LC-ωPBE-D3(BJ)/SMD//B3LYP-D4 predicts that the aqueous cleavage of the Ge-Si bond of GeH2-Si on an edge of a ten-atom cage cut from silicon and capped with H, as on a (100) face, with Si elsewhere (a cluster model of SiGe) by water (3 further explicit waters, in pure water, direct path with no adduct) (remark: this method missed its lab check; in ωB97M-V/SMD it lies below a neighboring minimum, so is no barrier from that side) has a free energy of the hydrogen-transfer transition state TS2 with respect to the isolated reactants at 25 °C of 170.5 kJ/mol.
ωB97M-V/C-PCM//B3LYP-D4 predicts that the aqueous cleavage of the Si-N bond of Si(NH2)(OH)2-NH2 (a cluster model of silicon nitride) by water (helped by NH3) (3 further explicit waters, etchant at 1 mol/L, associative path) (remark: this method missed its lab check; in ωB97M-V/SMD it lies below a neighboring minimum, so is no barrier from that side) has a free energy of the hydrogen-transfer transition state TS2 with respect to the isolated reactants at 25 °C of 25.2 kJ/mol.
PBE0-D3(BJ)/SMD//B3LYP-D4 predicts that the aqueous cleavage of the Si-O bond of Si-OH at a bridgehead of the cage Si(OSiH2O)3SiH (a cluster model of SiO2) by H3PO4 (3 further explicit waters, etchant at 1 mol/L, associative path) (remark: this method missed its lab check; in ωB97M-V/SMD it lies below a neighboring minimum, so is no barrier from that side) has a free energy of the hydrogen-transfer transition state TS2 with respect to the isolated reactants at 25 °C of 55.7 kJ/mol.
PBE0-D3(BJ)/SMD//B3LYP-D4 predicts that the aqueous cleavage of the Si-O bond of Si(CH=CH2)(CH3)2-OSiH3 (a cluster model of a silylated oxide or low-k film) by water (helped by H3PO4) (3 further explicit waters, etchant at 1 mol/L, associative path) (remark: this method missed its lab check; in ωB97M-V/SMD it lies below a neighboring minimum, so is no barrier from that side) has a free energy of the second transition state (Si–O bond breaking and 2 hydrogen transfers) with respect to the isolated reactants at 25 °C of 103.3 kJ/mol.
ωB97M-V/SMD//B3LYP-D4 predicts that the aqueous cleavage of the Si-O bond of SiF-O at a bridgehead of the cage Si(OSiH2O)3SiH (a cluster model of SiO2) by HF (3 further explicit waters, etchant at 1 mol/L, associative path) (remark: this method missed its lab check; in ωB97M-V/SMD it lies below a neighboring minimum, so is no barrier from that side) has a free energy of the hydrogen-transfer transition state TS2 with respect to the isolated reactants at 25 °C of 38.1 kJ/mol.
ωB97M-V/C-PCM//B3LYP-D4 predicts that aqueous Y-O scission with the HF/H₃O⁺ pair as the etchant (YCl₂(H₂O)-OY(OH)₂(H₂O) cluster for Y₂O₃) (3 further explicit waters, etchant at 1 mol/L, its parts already together, a path on which the metal first binds the new group) (remark: this method missed its lab check; includes the metal's uptake of water; the metal may hold too few waters; forms with a further bridge, which can be much lower, were left out) has a G(TS2) − G(separated reactants) for the Y–O bond-breaking step at 25 °C of -262.6 kJ/mol and a ΔG_PC relative to isolated reactants (T = 25 °C) of -289.6 kJ/mol.
LC-ωPBE-D3(BJ)/SMD//B3LYP-D4 predicts that H₃O⁺-mediated Si–N hydrolysis in the SiN_x cluster model Si(NH₂)₃-NH₂ in aqueous acid (4 further explicit waters, etchant at 1 mol/L, associative path) (remark: this method missed its lab check; in ωB97M-V/SMD it lies below a neighboring minimum, so is no barrier from that side) has a free energy of the hydrogen-transfer transition state TS2 with respect to the isolated reactants at 25 °C of -26.6 kJ/mol and a TS3 Gibbs energy vs. free reactants (2 H transfers, 25 °C) of -21.1 kJ/mol.
PBE0-D3(BJ)/SMD//B3LYP-D4 gives Zr–N bond scission in ZrF₃-NHZr(OH)₃ (oxidized Zr nitride surface cluster) by aqueous HF in the presence of H₃O⁺ (3 further explicit waters, etchant at 1 mol/L, its parts already together, a path on which the metal first binds the new group) (remark: this method missed its lab check; includes the metal's uptake of water; the metal may hold too few waters; forms with a further bridge, which can be much lower, were left out) a G(TS2) − G(separated reactants) for the Zr–N bond-breaking step at 25 °C of -152.5 kJ/mol.